Computed values

We ran DFT-LDA on the (10-10) surface of Sc3Zn4Si2 (P-62m) (11.1 Å film) and found that its E$_{vac}$ − E$_F$ is 3.20 eV. When Ca2AgN (Cmcm) is calculated with HSE, the calculated band-gap energy is 0.00 eV. We ran GGA-PBEsol on Ti$_2$NbSb (P4/mmm) and found that its mean atomic volume is 17.6 Å^3/atom. We ran SevenNet-l3i5 (machine-learned potential) on Sn3SiO8 (Immm) and found that its formation energy from the elements is -1.80 eV atom⁻¹. We ran HSE on a (10$\bar{1}$0) slab of Ni$_2$Zn$_2$Ge (about 14 Å thick (on the ordered crystal's own axes)) and found that its calculated band-gap energy is 0.00 eV. We ran GGA-PBEsol on the point defect V$_{\mathrm{Fe}}$[0] in Fe$_3$GaSn$_2$ (P6/mmm) (36-atom cell, from the pure elements) (remark: doubtful) and found that its defect formation enthalpy ΔH$_f$ is 1.38 eV. We ran SG4 on the (1 0 0) face of HfTi$_2$Ga$_2$ (P4/mbm) (14.4 Å film) and found that its E$_{vac}$ − E$_F$ is 3.88 eV. We ran r²SCAN on the (1 1 0) face of CoPt$_5$Cu$_4$ (P4/mmm) (7.7 Å film) and found that its E$_{vac}$ − E$_F$ is 5.18 eV. We ran r²SCAN on MgAu$_7$Al$_2$ (I4/mmm) and found that its mean atomic volume is 18.0 Å^3/atom. We ran DD-r2SCANH on the point defect Hf$_{\mathrm{Gd}}$ (site 2 of 2) in gadolinium indate (P6$_3$cm) (1 in 6) and found that its calculated width of the largest electronic gap close to E$_F$ is 3.151 eV and its calculated HOMO-LUMO energy gap ΔE$_{HL}$ is 0.000 eV. When Ti2RuNi2Al5 (P4/mmm) is calculated with SOGGA (remark: doubtful: it includes the strain energy of another functional's geometry), the formation energy from the elements is -0.56 eV atom⁻¹. When digallium pentatelluride (C2/m) is calculated with r2SCAN+D4, the directional harmonic mean hole mass ⟨1/m$_h$*⟩⁻¹ is 0.305 m_e.